crystal & space group & method & real part of the relative permittivity at 633 nm & Im(ε) at 633 nm \\
\hline
YPdAl4Ge2 & R-3m & r2SCAN & 17 & 22 \\